Within GGA-PBEsol, ZrMoN2 (R-3m) is found to have an E_form of -1.1 eV per atom.
Sc5MnPd4 (P4/mmm) (spins ferromagnetic) was studied in PBEsol+SOC, where its average DOS within approximately ±0.4 eV of the Fermi level equals 0.811 states/eV per atom and its highest atom-resolved orbital moment m_L in absolute value equals 0.022 Bohr magnetons.